First-principles data

Within HSE06 hybrid DFT, K3Ag3N2 [R-3m] is found to have a computed band gap of 1.74 eV.
ScTeI [Pmmn, no. 59] was studied in an optimally tuned hybrid with spin-orbit coupling, where its computed band gap equals 1.54 eV.
Within HSE06 hybrid DFT, Be₃As₂ [Pn-3m, no. 224] is found to have a computed band gap of 0.58 eV.
HgGe [R-3m] was studied in r2SCAN+rVV10, where its computed band gap equals 0.00 eV.
Within HSE06 hybrid DFT, Tl2U2O7 [C2/m] is found to have a computed band gap of 3.14 eV.
Within HSE06 hybrid DFT, half-Heusler ScNiBi [F-43m] is found to have a computed band gap of 0.27 eV.
Within DD-r2SCANH with spin-orbit coupling, KSr₃H₃I₄ [Pmm2, no. 25] is found to have a computed band gap of 5.21 eV.
Within r2SCAN+rVV10, Na4SnSb3 [Pmm2] is found to have a computed band gap of 0.00 eV.
Within HSE06 hybrid DFT, MgCN₂ [R-3m, no. 166] is found to have a computed band gap of 5.15 eV.
Within QSGW, RbTlBi₂S₄ [P2/m, no. 10] is found to have a computed band gap of 1.82 eV.
Within HSE06 hybrid DFT, Sm₃NbO₇ [Amm2, no. 38] (remark: 4f levels left out) is found to have a computed band gap of 4.45 eV.
Within r2SCAN meta-GGA, LaPtCd₂ [Cmcm, no. 63] is found to have a computed band gap of 0.00 eV.
CaTa₂O₆ [P-31m, no. 162] was studied in HSE06 hybrid DFT, where its computed band gap equals 5.92 eV. In the lab, CaTa2O6 (phase not stated) shows a band gap of 4.0 eV.
Within HSE06+D3, WMo₂Te₆ [P-6m2, no. 187] is found to have a computed band gap of 0.95 eV.
NaCaP [Pnma, no. 62] was studied in r2SCAN+rVV10, where its computed band gap equals 1.98 eV.
Within HSE06 hybrid DFT, Hg₃PtSe₂F₆ [P-3m1, no. 164] is found to have a computed band gap of 3.06 eV.